Simulation summary

- gaseous Cu(acac)(thf)⁺, doublet, cation of: (acetylacetonato)(tetrahydrofuran)copper: ωB97X-D3(BJ) shortest distance from the central copper atom to a ligand oxygen atom 1.808 Å, max. central atom-ligand distance d(Cu-O) 1.907 Å, minimum O-Cu-O angle 100 °, largest ∠O–Cu–O 157 °